Calculated properties

Crystal & Symmetry & System & Theory & Remark & Distance from the B atom to its nearest neighbour, N (charge +2) [Å] & Displacement of the B atom from the lattice site (charge +2) [Å] & Distance from the B atom to its nearest neighbour, N (charge +1) [Å] & Displacement of the B atom from the lattice site (charge +1) [Å] \\
\hline
monoclinic ordered Sc0.125Al0.875N & Cm & substitutional B impurity at the Sc site (BSc), an ordered alloy & DFT (r2SCAN) & this charge state isn't settled & 1.52 & 0.54 & 1.64 & 0.11 \\